{"formula": "TaN", "sg": "P-6m2", "case": "WC-type structure, in compression along [0001], other stresses relaxed", "xc": "r2SCAN meta-GGA", "interatomic distance of the most elongated Ta-N neighbor pair at 10% strain in compression [Å]": 2.163, "interatomic distance of the most elongated Ta-N neighbor pair at 12% strain in compression [Å]": 2.153, "interatomic distance of the most elongated Ta-N neighbor pair at 14% strain in compression [Å]": 2.144, "interatomic distance of the most elongated Ta-N neighbor pair at 16% strain in compression [Å]": 2.136, "interatomic distance of the most elongated Ta-N neighbor pair at 18% strain in compression [Å]": 2.130, "interatomic distance of the most elongated Ta-N neighbor pair at 20% strain in compression [Å]": 2.125}